methylated amorphous SiO$_{2}$ with 2.8 Si-CH$_{3}$/nm² and 1.4 OH/nm² (model of SiOCH), reaction O-H* + Si(NCO)4 → O-Si(NCO)3* + HNCO, simulation cell cross-section 1.45 nm²
functional: optB88-vdW//r2SCAN+rVV10
remark: not checked against measurements; one patch of a glass that a learned potential made; the slab may have a lower form
energy change of reaction from isolated reactants to adsorbed products: -1.41 eV
overall energy change of reaction from isolated reactants to isolated products: -0.85 eV
annealed-surface reaction energy, separated reactants to separated products: -0.98 eV
gaseous product desorption energy: 0.56 eV

amorphous HfO2 with 6.7 OH per nm², reaction [C6H6N]* + ZrCl4 → Cl* + [C6H6N]ZrCl3 at a full inhibitor layer of aniline (bound by aniline + OH* → C6H6N* + H2O; 4.2 per nm²), less one molecule per cell,, 1.19 nm² cell
functional: optB88-vdW//r2SCAN+rVV10
remark: not checked against measurements; in the adsorbed product the ligand only bridges to the surface; one patch of a glass that a learned potential made
energy change of reaction from isolated reactants to adsorbed products: -0.82 eV

a-MoO$_{3}$ with 4.1 OH/nm² (Mo native oxide model), reaction Ru(tmm)(CO)3 → Ru(tmm)(CO)2* + CO (Ru(tmm)(CO)3 = tricarbonyl(trimethylenemethane)ruthenium) at a full inhibitor layer of butylphosphonic acid (bound by BuPO3H2 + OH* → PC4H10O3* + H2O; 3.4 per nm²), less one molecule per cell,, simulation cell cross-section 1.46 nm²
functional: r2SCAN+rVV10
remark: not checked against measurements; one patch of a glass that a learned potential made; the reference layer relaxed to a lower form
energy change of reaction from isolated reactants to adsorbed products: 1.40 eV

Si(110), with one H on each top Si atom, reaction Si-H* + MoOCl4 → Si-(MoOCl4·H)*, 1.25 nm² cell
functional: r2SCAN+rVV10
remark: not checked against measurements
energy change of reaction from isolated reactants to adsorbed products: -0.26 eV

Ru (0001), bare, reaction Ru(tmm)(CO)3 → C7H5O3Ru* + H* (by C-H scission; Ru(tmm)(CO)3 = tricarbonyl(trimethylenemethane)ruthenium) at a full inhibitor layer of (dimethylamino)dimethyl(octyl)silane (bound by SiMe2(nOct)(NMe2) → SiC12H28N* + ½ H2; 1.9 per nm²), less one molecule per cell,, simulation cell cross-section 1.57 nm²
functional: r2SCAN+rVV10
remark: not checked against measurements; the reference layer relaxed to a lower form
energy change of reaction from isolated reactants to adsorbed products: -1.49 eV

bare Cu(111), reaction [C2H3O2]* + HfCp(OMe)3 → OMe* + [C2H3O2]Hf(C5H5)(OMe)2* (HfCp(OMe)3 = (cyclopentadienyl)trimethoxohafnium) at a full inhibitor layer of acetic acid (bound by AcOH → C2H3O2* + ½ H2; 6.7 per nm²), 1.48 nm² cell
functional: r2SCAN+rVV10
remark: not checked against measurements; a product has no bond to the surface, and might desorb; a surface atom is drawn up, over an unknown barrier
energy change of reaction from isolated reactants to adsorbed products: 1.55 eV

TiN(111) ending in a complete oxygen layer at the would-be nitrogen sites, with every third O atom bonded to H, reaction O-H* + Ru(PhEt)(Et-chd) → O-Ru(PhEt)(Et-chd·H)* (Ru(PhEt)(Et-chd) = (1-ethyl-1,4-cyclohexadiene)(ethylbenzene)ruthenium), simulation cell cross-section 0.93 nm²
functional: RPBE//r2SCAN+rVV10
remark: not checked against measurements
energy change of reaction from isolated reactants to adsorbed products: 1.91 eV

hydroxylated monoclinic ZrO2(-111), with 4.5 bridging OH per nm², carrying the product of O-H* + Ru(EtCp)(dmpd) → O-Ru(EtCp)* + Hdmpd, reaction Ru(EtCp)* + H2 → RuH* + EtCpH, simulation cell cross-section 1.33 nm²
functional: ωB97M-V//r2SCAN+rVV10
remark: not checked against measurements
overall energy change of reaction from isolated reactants to isolated products: 2.96 eV

bare Mo(110), reaction CHO2* + H2 → HCOOH + H* at a full inhibitor layer of HCOOH (bound by HCOOH → CHO2* + ½ H2; 7.2 per nm²), 1.54 nm² cell
functional: rev-vdW-DF2//r2SCAN+rVV10
remark: r2SCAN+rVV10 missed its lab check on layers' densities and losses
energy change of reaction from isolated reactants to adsorbed products: 0.56 eV
overall energy change of reaction from isolated reactants to isolated products: 1.64 eV
gaseous product desorption energy: 1.08 eV

(0001) surface of β-Si$_{3}$N$_{4}$ bearing 6.0 Si-H bonds and 6.0 NH groups per square nanometer, reaction N-H* + RuCp2 → N-Ru(C5H5)* + CpH (RuCp2 = bis(cyclopentadienyl)ruthenium), simulation cell cross-section 1.50 nm²
functional: HSE06-D3(BJ)//r2SCAN+rVV10
remark: not checked against measurements; other bonds change too; the gaseous product is hardly bound there
energy change of reaction from isolated reactants to adsorbed products: 2.43 eV

bare W(110), reaction [C3H4F3S]* + MoCl5 → Cl* + [C3H4F3S]MoCl4* at a full inhibitor layer of CF3C2H4SH (bound by CF3C2H4SH → C3H4SF3* + ½ H2; 6.1 per nm²), less one molecule per cell,, 1.48 nm² cell
functional: optB88-vdW//r2SCAN+rVV10
remark: not checked against measurements; the reference layer relaxed to a lower form
energy change of reaction from isolated reactants to adsorbed products: -2.80 eV
overall energy change of reaction from isolated reactants to isolated products: 0.33 eV